{"formula": "W3Co2Cu3", "sg": "P-62m", "xc": "MACE-MPA-0 (machine-learned potential)", "heat of formation [eV atom⁻¹]": 0.3}
{"formula": "CrCu5As", "sg": "P4/mmm, #123", "xc": "DFT-PBEsol", "remark": "not the ground state", "heat of formation [eV atom⁻¹]": 0.3}
{"formula": "EuMg5Ga2", "sg": "Immm, #71", "xc": "SevenNet-0 (machine-learned potential)", "heat of formation [eV atom⁻¹]": -0.2}
{"formula": "SrAu2F12", "sg": "P-4m2", "xc": "PET-MAD-S 1.6+D3(BJ) (machine-learned potential)", "heat of formation [eV atom⁻¹]": -1.7}
{"formula": "Cr2PdCu", "sg": "P4/mmm, #123", "xc": "DFT-PBEsol", "heat of formation [eV atom⁻¹]": 0.2}
{"formula": "CdHfN2", "sg": "I4_1/amd, #141", "xc": "DFT-PBEsol", "heat of formation [eV atom⁻¹]": -0.8}
{"formula": "ZrTi4Co", "sg": "P4/mmm, #123", "xc": "DFT-HSE06", "heat of formation [eV atom⁻¹]": -0.1}
{"formula": "LaIrSbO6", "sg": "P-31c", "xc": "DFT-PBEsol", "heat of formation [eV atom⁻¹]": -1.9}
{"formula": "Y2NbVO8", "sg": "I-4m2, #119", "xc": "AM05", "remark": "doubtful: it includes the strain energy of another functional's geometry", "heat of formation [eV atom⁻¹]": -3.1}
{"formula": "MoPd3Rh5", "sg": "Imm2, #44", "xc": "DFT-PBEsol", "heat of formation [eV atom⁻¹]": -0.1}
{"formula": "Co3PtPd3Al", "sg": "C2/c, #15", "xc": "DFT-PBEsol", "heat of formation [eV atom⁻¹]": -0.2}
{"formula": "Nb5Mn", "sg": "P4/mmm, #123", "xc": "DFT-HSE06", "remark": "doubtful: it includes the strain energy of another functional's geometry", "heat of formation [eV atom⁻¹]": 0.2}
{"formula": "Ru3RhCo3", "sg": "R3m", "xc": "DFT-r2SCAN", "remark": "doubtful", "heat of formation [eV atom⁻¹]": 0.2}
{"formula": "Fe7Ni3", "sg": "C2/m", "xc": "SevenNet-l3i5 (machine-learned potential)", "heat of formation [eV atom⁻¹]": 0.0}
{"formula": "B4NP2As", "sg": "P3m1, #156", "xc": "PET-MAD-S 1.6 (machine-learned potential)", "heat of formation [eV atom⁻¹]": -0.2}
{"formula": "C3H6O", "sg": "P2_1/c, #14", "xc": "r2SCAN+D3(BJ)", "heat of formation [eV atom⁻¹]": -0.3}
{"formula": "CdHg2S3", "sg": "Cc, #9", "xc": "DFT-PBEsol", "heat of formation [eV atom⁻¹]": -0.3}
{"formula": "NaHgPbSb", "sg": "F-43m, #216", "xc": "vdW-DF3-opt2", "heat of formation [eV atom⁻¹]": -0.2}
{"formula": "Sr2PtCoSi2", "sg": "P-4m2, #115", "xc": "DFT-r2SCAN", "heat of formation [eV atom⁻¹]": -0.6}
{"formula": "YZnIn", "sg": "C2/m", "xc": "DFT-r2SCAN", "heat of formation [eV atom⁻¹]": -0.5}
{"formula": "Y4Pt4Ga", "sg": "C2/m, #12", "xc": "MS-PBEl", "heat of formation [eV atom⁻¹]": -1.2}
{"formula": "TiCrMo2C2N2", "sg": "P-3m1, #164", "xc": "optPBE-vdW", "heat of formation [eV atom⁻¹]": -0.4}
{"formula": "Y2TiMoCSi2", "sg": "P1", "xc": "MACE-MPA-0 (machine-learned potential)", "heat of formation [eV atom⁻¹]": -0.6}
{"formula": "Ru6In5Sn", "sg": "Cmmm, #65", "xc": "DFT-r2SCAN", "heat of formation [eV atom⁻¹]": 0.0}